ωB97M-V//ωB97X-D3(BJ) run on gaseous ReO3Br, name: bromotrioxorhenium finished: change in the cation's energy on relaxing from the neutral's geometry = -0.18 eV, change in the anion's energy on relaxing from the neutral's geometry = -0.51 eV
ωB97M-V//ωB97X-D3(BJ) run on gaseous BeF, name: beryllium monofluoride finished: change in the cation's energy on relaxing from the neutral's geometry = -0.06 eV, change in the anion's energy on relaxing from the neutral's geometry = -0.02 eV